Calculated properties

[hybrid DFT (HSE06)] rock-salt GaN, (110) facet, film thickness 13.4 Å: calculated bandgap energy = 1.04 eV; vs experimental value: bulk GaN (P63mc): band gap = 3.39 eV (bulk)